First-principles data

Ba₂MgS₂I₂ (I4/mmm)
functional: N12
ΔHf: -1.69 eV atom⁻¹

V₄C₃Si (P6₃/mmc)
functional: r2SCAN meta-GGA
D(E) averaged from about 0.4 eV below to about 0.4 eV above EF: 0.610 states/eV per atom

GdCuO2 (R-3m), (11-20) surface, 7.2 Å film
functional: r2SCAN meta-GGA
largest atomic spin magnetic moment: 6.896 Bohr magnetons

sodium molybdenum thallium fluoride NaMoTl₂F₆ (Fm-3m)
functional: HLE16
largest atomic spin magnetic moment: 2.836 Bohr magnetons

intermetallic RuNi₂Cu₂Al₅(110) slab (P4/mmm), film thickness 6.3 Å
functional: HSE06 hybrid DFT
D(E) averaged from about 0.2 eV below to about 0.2 eV above EF: 0.360 states/eV per atom

intermetallic HfPtZn (P2₁/m)
functional: DFT (PBEsol)
D(E) averaged from about 0.4 eV below to about 0.4 eV above EF: 0.433 states/eV per atom

intermetallic IrPt₃(100) slab (P4/nmm), film thickness 6.9 Å
functional: DFT (PBEsol)
mean nearest-neighbor separation: 2.618 Å
height difference between the highest and lowest nuclei in the film: 5.364 Å
minimum atomic pair distance r_min: 2.573 Å

intermetallic VCr₂Mn₃ (P4/mmm), Vac_Mn× (next to 4 Cr and 4 V), periodic cell with 24 atoms
functional: HSE06 hybrid DFT
remark: doubtful: a missing or small moment may come from starting with too little spin, or none
D(E) averaged from about 0.4 eV below to about 0.4 eV above EF: 0.780 states/eV per atom